Q: What does HSE12 give for LaCoNiP2 (I-4m2, no. 119) (remark: doubtful: it relaxed to a cell whose proportions differ from the given one's by over 8%)?
A: The magnetic moment per atom is 0.45 Bohr magnetons per atom.

Task: estimate the SevenNet-0 (machine-learned potential) result for NbNi2Al (P63/mmc).
Answer: formation energy -0.44 eV atom⁻¹

Task: estimate the vdW-DF-C09 result for Mn3ZnN antiperovskite.
Answer: density of electronic states g(E) within roughly 0.4 eV on either side of the Fermi level 1.021 states/eV per atom, spin polarisation near the Fermi level -16.30 % and max. atomic spin moment ms 2.709 μ_B
As measured, it has an ordered moment of 0.617 μB (cubic, for Mn, 4.2 K, Mn I site).

Task: estimate the DFT (PBEsol) result for BeRuTi2 (P4/mmm, no. 123).
Answer: bulk modulus 179 GPa